Calculated properties

| formula | space group | method | unscreened free-electron (Drude) plasma energy [eV] | smallest principal value of unscreened ħω_p [eV] | −ε1/ε2 at 633 nm | solar absorptance αs (opaque) [%] | luminous transmittance T_lum for a 10 nm thin film [%] | bandwidth of hyperbolic dispersion [eV] |
|---|---|---|---|---|---|---|---|---|
| MgAu₃Zn₄ | Immm | DFT-r2SCAN | 8.38 | 8.11 | 1.6 | 18 | 24 | 0.00 |